Computed values

1T-niobium(IV) sulfide, Nb-site Cu, sublattice concentration 1/9 by HSE06+D3(BJ) → substitution energy E_sub 3.81 eV
Zn3Hg2Se4Te (Cm), Hg-site Cd (site 2 of 2), sublattice concentration 1/6 by DFT (LDA) (remark: doubtful: it includes the strain energy of another functional's geometry) → substitution energy E_sub -0.69 eV
InAu4Ca5 (P4/mmm), Au-site Zn (site 2 of 2), sublattice concentration 1/16 by DFT (r2SCAN) → substitution energy E_sub 1.18 eV
C15 Ni2Sc, Sc-site Hf, sublattice concentration 1/8 by DFT (PBEsol) → substitution energy E_sub 0.07 eV
SiO2 (silicon(IV) oxide) (C2/m), O-site Ge (site 8 of 8), sublattice concentration 1/24 by SCAN+rVV10 (remark: doubtful: it includes the strain energy of another functional's geometry) → substitution energy E_sub 7.71 eV
chalcopyrite zinc tin diphosphide, Zn-site Ag, sublattice concentration 1/8 by r2SCAN-L (remark: doubtful: it includes the strain energy of another functional's geometry) → substitution energy E_sub 1.65 eV
PdSe6Br2 (P-1), Br-site Cl, sublattice concentration 1/6 by MACE-MPA-0+D3(BJ) (machine-learned potential) → substitution energy E_sub -0.08 eV
Cd5MgS2Te4 (P3m1), Te-site P (site 3 of 4), sublattice concentration 1/12 by DFT (PBEsol) → substitution energy E_sub 1.26 eV
MgScRhIn3 (Pmma), Hf substituting for Sc, 1 in 4 by hybrid DFT (HSE06) → substitution energy E_sub 1.18 eV
Bi2CaLi2Na2 (R-3m), Bi-site Sn, sublattice concentration 1/8 by hybrid DFT (HSE06) → substitution energy E_sub 1.46 eV
BiYNa2Te4 (P2/m), Bi-site Pb, sublattice concentration 1/4 by SevenNet-l3i5 (machine-learned potential) → substitution energy E_sub -0.22 eV
KFeF3 (potassium trifluoroferrate(II)) (Pm-3m), K-site Ba, sublattice concentration 1/8 by WC (remark: doubtful: it includes the strain energy of another functional's geometry) → substitution energy E_sub -0.94 eV
delta-tungsten mononitride (P-6m2), W-site Y, sublattice concentration 1/18 by PET-MAD-S 1.6 (machine-learned potential) → substitution energy E_sub -2.92 eV
Hf2CN (R3m), C-site B, sublattice concentration 1/7 by DFT (LDA) (remark: doubtful: it includes the strain energy of another functional's geometry) → substitution energy E_sub 1.49 eV
ZnCu2AgSc4 (R-3m), Cu-site Cd, sublattice concentration 1/8 by BEEF-vdW (remark: doubtful: it includes the strain energy of another functional's geometry) → substitution energy E_sub 0.09 eV
FeAs4 (C2/m), As-site C (next to 3 As and 1 Fe), sublattice concentration 1/24 by SCAN+rVV10 (remark: doubtful: it includes the strain energy of another functional's geometry) → substitution energy E_sub 3.16 eV
SrLaAs2O8 (I-4), Si substituting for As (site 1 of 2), 1 in 4 by SCAN (remark: doubtful: it includes the strain energy of another functional's geometry) → substitution energy E_sub -2.25 eV
ZrNbB2 (C2), C substituting for B (9-fold site), 1 in 14 by PET-OMat-S (machine-learned potential) → substitution energy E_sub 1.15 eV
MoMgN2 (P63/mmc), Mg-site Sb, sublattice concentration 1/8 by mBEEF (remark: doubtful: it includes the strain energy of another functional's geometry) → substitution energy E_sub 7.73 eV
W3NbS7Se (Cm), S-site Cl (site 4 of 7), sublattice concentration 1/14 by rev-vdW-DF2 (remark: doubtful: it includes the strain energy of another functional's geometry) → substitution energy E_sub -0.24 eV
Ba2AlTe4 (P21/m), As substituting for Te (site 1 of 3), 1 in 16 by DFT (LDA) (remark: doubtful: it includes the strain energy of another functional's geometry) → substitution energy E_sub 1.81 eV
chalcopyrite cadmium germanium diphosphide, Cd-site Na, sublattice concentration 1/10 by DFT (r2SCAN) → substitution energy E_sub 1.02 eV
RuB2 (ruthenium diboride) (Pmmn), Ru-site Al, sublattice concentration 1/8 by PET-MAD-S 1.6 (machine-learned potential) → substitution energy E_sub 1.99 eV
Cu2SbTe3 (Cc), Cu-site Cd (site 1 of 2), sublattice concentration 1/12 by DFT (PBEsol) → substitution energy E_sub -0.43 eV